DFT results

Crystal & Method & net Bader charge of the adsorbate [e] & Change in work function due to adsorption of one adsorbate per 1.14 nm² [eV] & Wavenumber of the stiffest harmonic adsorbate mode [1/cm] \\
\hline
Al(N(CH3)2) adsorbed on W(110) & rev-vdW-DF2 & 0.28 & -0.80 & 2986 \\